[r2SCAN+rVV10] MgScRh in I4mm, #107: mean atomic volume = 18.2 A^3/atom